| Formula | Space group | System | Functional | Remark | Principal ¹³⁹La hyperfine coupling of smallest magnitude [MHz] | Middle eigenvalue of the ¹³⁹La hyperfine interaction tensor (ordered by absolute value) [MHz] | Largest-magnitude principal value of the ¹³⁹La hyperfine tensor [MHz] |
|---|---|---|---|---|---|---|---|
| hexagonal La$_2$O$_3$ | P$\bar{3}$m1, #164 | Ge-F pair (Ge$_\text{La}$–F$_\text{O}$), charge +1, spin 1/2, on the O site with 6 La at a mean 2.73 Å, about Cs symmetry, nucleus: La with 7 O at 2.34 to 2.69 Å, 3.47 Å from the atom with the most spin, mean of 2 alike | HSE06 hybrid DFT | this charge is never the stable one; the isotropic part lacks core polarization | 14.9 | 15.4 | 17.3 |